* InGaZnO$_4$ in the amorphous state, In atom (bonded to 6 O; 3.84 Å from the defect) at an O vacancy holding two H (charge 0; as two H on metals; the missing O was bonded to 2 In and 1 Ga; nearest metals In at 2.0 Å, Ga at 2.0 Å, In at 2.9 Å, Ga at 3.6 Å and Ga at 3.9 Å): r2SCAN meta-GGA (remark: not checked against measurements; a learned potential made the glass; includes a lasting rearrangement of the glass; with the core hole its sign may differ) initial-state In 1s core-level binding energy shift relative to the In average in the defect-free film -0.26 eV, In 1s BE shift (initial state only, same atom, defective minus pristine) 0.07 eV